DFT results

We ran DD-RSH-CAM on Na on In's site in InAl7N8 [Cm] (an ordered alloy) (remark: this charge state isn't settled) and found that its nearest-neighbor Na-N distance (charge state +4) is 2.30 angstrom, its Na dopant offset from the lattice site at q = +4 is 1.35 angstrom, its nearest-neighbor Na-N distance (charge state +2) is 2.08 angstrom, its Na dopant offset from the lattice site at q = +2 is 0.32 angstrom, its nearest-neighbor Na-N distance (charge state -1) is 2.14 angstrom and its Na dopant offset from the lattice site at q = -1 is 0.03 angstrom.
We ran RPBE ΔSCF on r2SCAN+rVV10 geometries on a surface W atom (bonded to H and 10 W, and to C of the adsorbate; 0.1 Å above the adsorbate-free surface's top heavy atom; one of 2 alike) beside reacted SiH3(NiPr2) (split into C6H16NSi (on W) and H (on W)) on clean (110) surface of tungsten (adsorption density 0.88 nm⁻²) (remark: its lab check passed, but had no case like this; other products may be lower) and found that its W 4f7/2 core-level binding energy relative to E_F (calibrated against one experimental peak) is 31.23 eV and its XPS chemical shift of W 4f7/2 from the substrate component is -0.16 eV.